Computed values

Formula  Space group  System  Functional  Remark  Result
Ru  #194  ordered alloy with Be substituting for 1 of 16 Ru atoms, neutral Ru15Be supercell, space group P-6m2, uniaxial tension along [0001], all other stress components relaxed  r²SCAN  run without spin, though a magnetic state lies lower at the highest stress  d(Ru–Ru) (most elongated Ru–Ru bond, tensile strain ε = 12.5%) 3.003 Å; d(Ru–Ru) (most elongated Ru–Ru bond, tensile strain ε = 15%) 3.095 Å; d(Ru–Ru) (most elongated Ru–Ru bond, tensile strain ε = 17.5%) 3.187 Å
F-precovered (13.2 atoms/nm²), Si-terminated C54-TiSi2(111) with adsorbed SiHCl3  -  periodic surface cell of 1.36 square nanometres  RPBE//rev-vdW-DF2  the same calculation in rev-vdW-DF2 missed its lab check on clean surfaces; the surface itself rearranges; the layer rearranges into a lower form than its reference; the search may have missed a lower arrangement of the layer; may include a further rebuilding of the surface; the layer is metastable  binding energy to the surface (negative if bound) 0.24 eV
(-111)-oriented monoclinic HfO2 after surface hydroxylation (2.3 × 10¹⁴ terminal and 2.3 × 10¹⁴ bridging OH groups/cm²)  -  surface O atom (bonded to 2 Hf, and to Al of the adsorbate; 0.7 Å below the adsorbate-free surface's top heavy atom) beside the adsorbed product of the step O-AlMe(OiPr)* + H2O → O-Al(OH)(OiPr)* + CH4 (earlier: AlMe2(OiPr) monomer binds at O-H and loses Me as CH4), surface coverage 0.76 nm⁻²  r2SCAN on r2SCAN+rVV10 geometries  the product may have lower forms  initial-state Bader charge of O (no core hole) -1.43 e; q_Bader(O) with the core hole (hole charge included) -0.83 e
reaction Sc(Me-amd)3* → Sc(Me-amd)2* + Me-amd* on Al/Sc-terminated Al3Sc(111) precovered with 2.0 Me-amd per nm²  -  2.03 nm² cell, Me-amd: N,N'-dimethylacetamidinate  harmonic transition-state theory on RPBE//rev-vdW-DF2  the layer rearranges into a higher form than its reference, and a lower one may exist; may be too fast, as any rise to the separated fragments isn't counted; the reactant is unbound in this method, so this means little  log10 k_fwd (s⁻¹) at 200 °C -24.6; log10 k_fwd (s⁻¹) at 300 °C -18.9; log10 k_fwd (s⁻¹) at 400 °C -14.8
bare anatase TiO2(101)  -  reaction ZnEt* → Zn* + Et* (further dissociation; following ZnEt2 → ZnEt* + Et*; the grafted Zn is bonded to two O of the surface), 1.16 nm² cell  RPBE//r2SCAN+rVV10  not checked against measurements  energy change of the reaction 1.76 eV; reaction energy to the product, at the best site found 1.56 eV
Si–N bond cleavage by aqueous HF2⁻ in the silicon nitride cluster model Si(OH)3-NH2  -  2 extra explicit H2O, [etchant] = 1 M, associative pathway  ωB97M-V/SMD//B3LYP-D4  this method missed its lab check  reactant-complex free energy at 25 °C, referenced to the free reactants 14.4 kJ mol⁻¹; free energy of the Si–F bond-forming transition state TS1 relative to the isolated reactants at 25 °C 39.4 kJ mol⁻¹; free energy of the adduct intermediate relative to the isolated reactants at 25 °C -23.8 kJ mol⁻¹; ΔG of TS2 vs. separated reactants (Si–N cleavage, 25 °C) -11.4 kJ mol⁻¹; G(product complex) − G(separated reactants) at 25 °C -35.3 kJ mol⁻¹
indium gallium oxide (amorphous, 1 In per 1 Ga)  -  O atom (bonded to 2 In and 1 Ga; 3.79 Å from the defect) at interstitial H (charge +1; as a hydroxyl; nearest metals In at 2.5 Å, Ga at 2.5 Å, Ga at 2.7 Å, Ga at 3.1 Å and Ga at 3.1 Å)  r²SCAN  not checked against measurements; a learned potential made the glass; includes a lasting rearrangement of the glass; without the cell's charged background, about 0.2 eV higher per unit of positive charge; with the core hole its sign may differ  O 1s BE shift (initial state only) vs. mean O BE of the defect-free film -0.15 eV; O 1s BE shift (initial state only, same atom, defective minus pristine) 0.04 eV
amorphous HfO2 on an amorphous In3GaZn2O8 substrate  -  O atom (bonded to 1 H at 0.97 Å and 2 Hf at 2.18 to 2.25 Å; bonded to the added H; 1.1 Å into the amorphous HfO2 from the interface) at an O vacancy with added 2 H (charge +4; 0.3 Å into the amorphous In3GaZn2O8 from the interface) in a stack  r2SCAN ΔSCF on HSE06 geometries  atoms' shifts narrowly missed their lab check; one small model of the interface; includes a wider rearrangement of the stack; the passivant doesn't stay bonded at the defect  O 1s binding energy shift with respect to the same atom without the defect 2.70 eV
the reaction Rh(EtCp)(cod)* + O* → Rh(cod)* + cyclo[C(CH2CH3)CH(O)CHCHCH]* on Rh(100)  -  cod: 1,5-cyclooctadiene  harmonic transition-state theory on r2SCAN+rVV10//rev-vdW-DF2  the same calculation in rev-vdW-DF2 missed its lab check on barriers; only an estimate, as no saddle converged  log10 kb (s⁻¹ per site, unit coverages) at 300 °C -8.8
monoclinic ZnGaInO4  #10  W_In–Sn_In, ordered cation arrangement, In site with 6 O at 2.19 Å average plus In site with 6 O at 2.19 Å average, magnetization 1 μB in charge state +3, 2 μB in charge state +2, metastable geometry in charge state +3  HSE06  the pair isn't bound at some charges; such energies were too low in their lab check  vertical optical ionization energy, electron to the conduction band, initial charge state +2 1.78 eV; Eem for hole capture at q = +2 (vertical, if radiative) 1.24 eV
cubic AlNi3  #221  anti-site disordering, Bragg–Williams order parameter 0.49, with 1 for perfect order and 0 for complete disorder, initialized ferromagnetically  LDA on PBEsol geometries  any ferromagnetism of this host is weak, and may not be real  magnetic moment magnitude averaged over atoms 0.02 Bohr magnetons; largest local magnetic moment magnitude 0.17 Bohr magnetons
clean (-111) surface of monoclinic ZrO2  -  ordered monolayer of the phosphonic acid C6H6F9O3P (R-PO(OH)2 → RPO3H* + H*, R = 1H,1H,2H,2H-perfluorohexyl, H* on a surface anion), 2.25 molecules per square nanometre, with 1 in the computational cell  BEEF-vdW on rev-vdW-DF2 geometries  not checked against measurements; protons moved, so the layer isn't quite the equation's product  ΔE_rxn per molecule (vs uncoated surface + gas, negative if favourable) -3.27 eV